DFT results

Calculations on ordered Sc0.5Al0.5N [Pmmn, orthorhombic] with revPBE0+SOC yield a calculated band gap Eg of 2.69 eV. Calculations on SnHfS2Se2 [P3m1, trigonal] with hybrid DFT (HSE06) yield a calculated band gap Eg of 1.25 eV. With BLYP, we obtain for La6N2Se3S [C2, monoclinic] a calculated band gap Eg of 0.00 eV. With DFT (LDA), we obtain for BaSnHgO2Cl2 [Cm, monoclinic] a calculated band gap Eg of 2.28 eV.